First-principles data

Q: What does optB88-vdW//rev-vdW-DF2 give for the reaction Ni(CH2CHCH2)(Cp)* → Ni(CH2CHCH2)* + (Cp)* on Ni-terminated δ-Ni2Si(100) (axes b < a < c) precovered with 4.8 I per nm² (1.05 nm² cell) (remark: the same calculation in rev-vdW-DF2 missed its lab check on clean surfaces' barriers; the layer rearranges into a higher form than its reference, and a lower one may exist; it binds differently on the clean surface)?
A: The difference in gas-referenced transition-state energy between the covered and clean surfaces (covered − clean) is 2.89 eV.

Q: What does r2SCAN+rVV10//rev-vdW-DF2 give for SiH3N(CH3)2* → SiH2N(CH3)2* + H* on Co/Si-terminated CoSi(100) with 3.2 Me-amd per nm² (1.56 nm² cell, Me-amd: N,N'-dimethylacetamidinate) (remark: the same calculation in rev-vdW-DF2 missed its lab check on clean surfaces' barriers; the layer has a lower arrangement that the search missed; the slab's lower magnetic state isn't used; the clean surface's cell may differ in width)?
A: The difference in gas-referenced transition-state energy between the covered and clean surfaces (covered − clean) is 1.70 eV.

Q: What does RPBE//rev-vdW-DF2 give for SiH2I2* → SiH2I* + I* on the Si-terminated MnP-type RhSi(011) surface (b < a < c setting) with 12.6 Si nm⁻² preadsorbed (1.58 nm² cell) (remark: the search may have missed a lower arrangement of the layer; it binds differently on the clean surface)?
A: The difference in gas-referenced transition-state energy between the covered and clean surfaces (covered − clean) is -0.35 eV.

Task: estimate the rev-vdW-DF2 result for the reaction chd* → cyclo[CH2CHCHCHCHCH]* + H* on Rh(111) precovered with 1.3 hfac per nm² (1.57 nm² cell, chd: 1,3-cyclohexadiene, hfac: hexafluoroacetylacetonate) (remark: this method missed its lab check on clean surfaces' barriers; the clean surface's cell may differ in width; the clean surface's value is doubtful).
Answer: difference in gas-referenced transition-state energy between the covered and clean surfaces (covered − clean) -0.27 eV

Task: estimate the rev-vdW-DF2 result for the reaction Ru(chd)(CO)3* → Ru(chd)(CO)2* + CO* on Al-terminated RuAl(100) precovered with 14.9 Al per nm² (1.61 nm² cell, chd: 1,3-cyclohexadiene) (remark: this method missed its lab check on clean surfaces' barriers; the saddle has no imaginary mode on a rigid slab; the layer is metastable; it binds differently on the clean surface).
Answer: difference in gas-referenced transition-state energy between the covered and clean surfaces (covered − clean) -0.05 eV

Task: estimate the RPBE//rev-vdW-DF2 result for CH3OH(ads) → CH2OH(ads) + H(ads) on MeCp-covered Ir(111) (1.9 MeCp/nm²) (1.61 nm² cell) (remark: it binds differently on the clean surface; the clean surface's cell may differ in width).
Answer: difference in gas-referenced transition-state energy between the covered and clean surfaces (covered − clean) 0.41 eV

Q: What does RPBE//rev-vdW-DF2 give for the reaction SiHCl3* → SiHCl2* + Cl* on Si-terminated IrSi(011) (axes b < a < c) precovered with 2.5 CH2CHCH2 per nm² (1.57 nm² cell) (remark: the barrier may be too high, as the path starts above the reactants' lowest state; the layer rearranges into a higher form than its reference, and a lower one may exist; the clean surface's value is doubtful; the saddle is mainly another motion than the bond's breaking; further bonds break past the saddle)?
A: The difference in gas-referenced transition-state energy between the covered and clean surfaces (covered − clean) is 1.09 eV.

Q: What does r2SCAN+rVV10//rev-vdW-DF2 give for CoCl2* ⟶ CoCl* + Cl* on a 9.0 nm⁻² Cl-precovered, Si-terminated CoSi2(111) surface (1.12 nm² cell) (remark: the same calculation in rev-vdW-DF2 missed its lab check on clean surfaces' barriers; the saddle has no imaginary mode on a rigid slab; the surface itself rearranges; the layer rearranges into a higher form than its reference, and a lower one may exist; may include a further rebuilding of the surface; the saddle is mainly another motion than the bond's breaking)?
A: The difference in gas-referenced transition-state energy between the covered and clean surfaces (covered − clean) is 2.97 eV.

Task: estimate the optB88-vdW//rev-vdW-DF2 result for the reaction MoO2Br2* → MoO2Br* + Br* on Si-terminated tetragonal MoSi2(112) precovered with 4.0 N(CH3)2 per nm² (1.24 nm² cell) (remark: the same calculation in rev-vdW-DF2 missed its lab check on clean surfaces' barriers; the saddle has no imaginary mode on a rigid slab; the surface itself rearranges).
Answer: difference in gas-referenced transition-state energy between the covered and clean surfaces (covered − clean) 0.48 eV

Q: What does r2SCAN+rVV10//rev-vdW-DF2 give for the reaction Cu(dmap)2* → Cu(CH3N(CH3)CH2CH(CH2)O)(dmap)* + H* on Al-terminated θ-CuAl2(001) precovered with 1.6 dmap per nm² (1.83 nm² cell, dmap: 1-dimethylamino-2-propoxide) (remark: the same calculation in rev-vdW-DF2 missed its lab check on clean surfaces' barriers; the surface itself rearranges; the layer rearranges into a higher form than its reference, and a lower one may exist; it binds differently on the clean surface)?
A: The difference in gas-referenced transition-state energy between the covered and clean surfaces (covered − clean) is 1.80 eV.

Q: What does rev-vdW-DF2 give for the reaction CO2* → CO* + O* on Si-terminated Mo3Si(110) precovered with 17.0 O per nm² (1.35 nm² cell) (remark: this method missed its lab check on clean surfaces' barriers; the layer has a lower arrangement that the search missed; the surface itself rearranges; counts from the reactant's rearranged layer; the top may be too high, as its layer is in a higher form than the reactant's; the search may have missed a lower arrangement of the layer; may include a further rebuilding of the surface; it binds differently on the clean surface)?
A: The difference in gas-referenced transition-state energy between the covered and clean surfaces (covered − clean) is 1.57 eV.

Task: estimate the RPBE//rev-vdW-DF2 result for the reaction AlF3* → AlF2* + F* on Al-terminated Al3Ta(110) precovered with 8.6 C per nm² (1.4 nm² cell) (remark: the layer has a lower arrangement that the search missed; the surface itself rearranges; counts from the reactant's rearranged layer; the top may be too high, as its layer is in a higher form than the reactant's; may include a further rebuilding of the surface; it binds differently on the clean surface).
Answer: difference in gas-referenced transition-state energy between the covered and clean surfaces (covered − clean) -0.57 eV

Task: estimate the r2SCAN+rVV10//rev-vdW-DF2 result for the reaction Mo(CH2CHCH2)Cp(CO)2* + O* → Mo(CH2CHCH)Cp(CO)2* + OH* on Mo(110) precovered with 9.1 O per nm² (1.75 nm² cell) (remark: the same calculation in rev-vdW-DF2 missed its lab check on clean surfaces' barriers; the layer rearranges into a higher form than its reference, and a lower one may exist; the clean surface's cell may differ in width; it binds differently on the clean surface).
Answer: difference in gas-referenced transition-state energy between the covered and clean surfaces (covered − clean) 2.14 eV

Task: estimate the r2SCAN+rVV10//rev-vdW-DF2 result for the reaction AlH(CH3)2* → Al(CH3)2* + H* on Al-terminated Al3Ti(110) precovered with 15.0 F per nm² (1.4 nm² cell) (remark: the same calculation in rev-vdW-DF2 missed its lab check on clean surfaces' barriers; the layer has a lower arrangement that the search missed; the saddle has no imaginary mode on a rigid slab; the surface itself rearranges; may include a further rebuilding of the surface; it binds differently on the clean surface).
Answer: difference in gas-referenced transition-state energy between the covered and clean surfaces (covered − clean) 0.40 eV

Task: estimate the RPBE//rev-vdW-DF2 result for the reaction Pt(CH3)3(Cp)* → Pt(cyclo[CCHCHCHCH])(CH3)3* + H* on Si-terminated PtSi(011) (axes b < a < c) precovered with 3.8 CH3 per nm² (1.58 nm² cell) (remark: it binds differently on the clean surface).
Answer: difference in gas-referenced transition-state energy between the covered and clean surfaces (covered − clean) 0.43 eV

Q: What does optB88-vdW//rev-vdW-DF2 give for cleavage of Si2H6* to 2 SiH3* on Ni/Si-terminated NiSi(111) at 2.6 PF3 nm⁻² precoverage (1.16 nm² cell) (remark: the same calculation in rev-vdW-DF2 missed its lab check on clean surfaces' barriers; the surface itself rearranges; the layer rearranges into a higher form than its reference, and a lower one may exist; it binds differently on the clean surface)?
A: The difference in gas-referenced transition-state energy between the covered and clean surfaces (covered − clean) is 0.07 eV.

Task: estimate the optB88-vdW//rev-vdW-DF2 result for the reaction NH3* → NH2* + H* on Si-terminated NbSi2(10-12) precovered with 5.9 N per nm² (1.53 nm² cell) (remark: the same calculation in rev-vdW-DF2 missed its lab check on clean surfaces' barriers; the layer has a lower arrangement that the search missed; the surface itself rearranges; counts from the reactant's rearranged layer; the top may be too high, as its layer is in a higher form than the reactant's).
Answer: difference in gas-referenced transition-state energy between the covered and clean surfaces (covered − clean) -0.10 eV

Q: What does optB88-vdW//rev-vdW-DF2 give for H2(ads) → 2 H(ads) on Si-terminated TaSi2(10-12), Si precoverage 11.8 nm⁻² (1.53 nm² cell) (remark: the same calculation in rev-vdW-DF2 missed its lab check on clean surfaces' barriers; the clean surface's value is doubtful; it binds differently on the clean surface)?
A: The difference in gas-referenced transition-state energy between the covered and clean surfaces (covered − clean) is 0.05 eV.

Task: estimate the r2SCAN+rVV10//rev-vdW-DF2 result for the reaction Ru(Me-amd)2(CO)2* → Ru(CH3NC(CH3)NCH2)(Me-amd)(CO)2* + H* on Ru(10-15) precovered with 5.9 O per nm² (1.69 nm² cell, Me-amd: N,N'-dimethylacetamidinate) (remark: the same calculation in rev-vdW-DF2 missed its lab check on clean surfaces' barriers; the layer rearranges into a higher form than its reference, and a lower one may exist; the search may have missed a lower arrangement of the layer; it binds differently on the clean surface).
Answer: difference in gas-referenced transition-state energy between the covered and clean surfaces (covered − clean) 2.21 eV

Task: estimate the rev-vdW-DF2 result for hydrogen loss from adsorbed SiH3CH3 (SiH3CH3* → SiH2CH3* + H*) on the Si-terminated C54-TiSi2(111) slab carrying 4.4 preadsorbed CH3CH(CH3)O/nm² (1.36 nm² cell) (remark: this method missed its lab check on clean surfaces' barriers; the layer has a lower arrangement that the search missed; the saddle has no imaginary mode on a rigid slab; the surface itself rearranges; counts from the reactant's rearranged layer; the top may be too high, as its layer is in a higher form than the reactant's; the search may have missed a lower arrangement of the layer; a reactant or product has no intact minimum; it binds differently on the clean surface; the clean surface's value is doubtful).
Answer: difference in gas-referenced transition-state energy between the covered and clean surfaces (covered − clean) 1.45 eV

Task: estimate the optB88-vdW//rev-vdW-DF2 result for SiHCl3* dissociation into SiHCl2* and Cl* on the Si-terminated (112) surface of tetragonal WSi2 with 14.5 preadsorbed F atoms per nm² (1.24 nm² cell) (remark: the same calculation in rev-vdW-DF2 missed its lab check on clean surfaces' barriers; the layer has a lower arrangement that the search missed; the surface itself rearranges; counts from the reactant's rearranged layer; the top may be too high, as its layer is in a higher form than the reactant's; may include a further rebuilding of the surface; only an estimate, as no saddle converged; it binds differently on the clean surface).
Answer: difference in gas-referenced transition-state energy between the covered and clean surfaces (covered − clean) 1.55 eV

Task: estimate the r2SCAN+rVV10//rev-vdW-DF2 result for the Si2Cl6* → 2 SiCl3* reaction on silicon-terminated NiSi2(111) carrying a 5.2 nm⁻² CO precoverage (1.15 nm² cell) (remark: the same calculation in rev-vdW-DF2 missed its lab check on clean surfaces' barriers; only an estimate, as no saddle converged; the clean surface's value is doubtful; it binds differently on the clean surface).
Answer: difference in gas-referenced transition-state energy between the covered and clean surfaces (covered − clean) -0.17 eV

Task: estimate the optB88-vdW//rev-vdW-DF2 result for SiH2I2* dissociation to SiHI2* + H* on the Ru/Si termination of CsCl-type RuSi(110), O-precovered at 12.3 nm⁻² (0.97 nm² cell) (remark: the same calculation in rev-vdW-DF2 missed its lab check on clean surfaces' barriers; the layer has a lower arrangement that the search missed; the surface itself rearranges; counts from the reactant's rearranged layer; the search may have missed a lower arrangement of the layer; may include a further rebuilding of the surface; it binds differently on the clean surface; the clean surface's value is doubtful).
Answer: difference in gas-referenced transition-state energy between the covered and clean surfaces (covered − clean) 1.65 eV